Computed values

Task: estimate the DFT-r2SCAN result for Nb2WMo2 (Cmcm).
Answer: Nb 4d orbital occupancy per atom 4.2, occupied Nb 4d band centre relative to EF -2.22 eV, W 5d orbital occupancy per atom 4.9, occupied W 5d band centre relative to EF -2.28 eV, Mo 4d orbital occupancy per atom 5.2 and occupied Mo 4d band centre relative to EF -2.24 eV

Task: estimate the DFT-r2SCAN result for Cu15Si4-type Li15Ge4.
Answer: volume-normalized absorption cross section of a small nanosphere in water (400–700 nm) 17 μm²/μm³ and volume-normalized absorption cross section of a small nanosphere in water (700–1350 nm) 5.8 μm²/μm³